DFT results

compound & space group & case & functional & remark & surface formation energy [J/m2] & experiment \\
\hline
cubic calcium difluoride(311) surface & - & 8.2 Å film & HSEsol & doubtful: it includes the strain energy of another functional's geometry & 1.05 & CaF2 (Fm-3m): surface energy 0.45 J/m² (298 K) \\
Ti4CP2N & P-3m1 & (11-20) surface, 4.7 Å film & r2SCAN & - & 2.24 & - \\